formula & space group & functional & CIELAB lightness & a* (CIELAB colour) & CIE 1976 b* coordinate & CIELAB chroma C* \\
\hline
LaSc5Rh4 & P4/mmm & r2SCAN & 78 & -2 & 13 & 13 \\
Ca$_2$MgGeN & P4/mmm, No. 123 & r2SCAN & 60 & 6 & -7 & 9 \\
V$_2$Zn & Fmmm, No. 69 & r2SCAN & 78 & 0.00 & 0.00 & 0.00 \\
Ca$_2$Pt$_5$Ga$_4$ & Fmmm, No. 69 & r2SCAN & 81 & -1 & 7 & 7 \\
AgZn$_5$Al$_2$ & Pbam, No. 55 & r2SCAN & 93 & 4 & 8 & 9 \\
PtAg2Zn5 & I4/mmm & r2SCAN & 85 & 2 & 8 & 9 \\
Mg2RhAl6 & P-3m1 & r2SCAN & 83 & 0.00 & 0.00 & 0.00 \\
Zr$_2$PdZn & I4/mmm, No. 139 & r2SCAN & 78 & 6 & 13 & 14 \\
1T-CrSe$_2$ & - & r2SCAN+rVV10 & 63 & 0.00 & -6 & 6 \\
Au3In2Sn2 & C2/m & r2SCAN & 90 & 1 & 2 & 2 \\
Y$_5$Bi$_4$S & I4/m, No. 87 & r2SCAN+rVV10 & 69 & -2 & 1 & 2 \\
CaPt$_3$AuB & P6/mmm, No. 191 & r2SCAN & 81 & -1 & 4 & 4 \\
Sc$_6$RuTe$_2$ & P-62m, No. 189 & r2SCAN & 71 & 10 & 0.00 & 10 \\
La$_2$Rh$_4$ZnSi$_3$ & P-4m2, No. 115 & r2SCAN & 76 & 0.00 & 5 & 5 \\
MoMn$_3$N & Pm-3m, No. 221 & r2SCAN & 80 & -1 & 3 & 3 \\
NiPd$_2$Cu & Fm-3m, No. 225 & r2SCAN & 86 & 0.00 & 4 & 4 \\
MgAu$_5$Zn$_6$ & Immm, No. 71 & r2SCAN & 88 & 2 & 3 & 3 \\
CaRhGa$_4$ & Cmcm, No. 63 & r2SCAN & 85 & 0.00 & 5 & 5 \\
SmTiGe & I4/mmm, No. 139 & r2SCAN & 74 & 0.00 & 8 & 8 \\
Ca$_2$LaBiN & P4/mmm, No. 123 & r2SCAN+rVV10 & 56 & -2 & -12 & 12 \\
LaY5Al6 & Immm & r2SCAN & 83 & 1 & 0.00 & 1 \\
Sc2IrPtIn4 & Amm2 & r2SCAN & 79 & 1 & 2 & 2 \\
Ce$_2$Sb & I4/mmm, No. 139 & r2SCAN+rVV10 & 71 & 0.00 & 2 & 2 \\
Sc$_2$Cu$_4$As$_5$ & I4/mmm, No. 139 & r2SCAN & 75 & 6 & 3 & 7 \\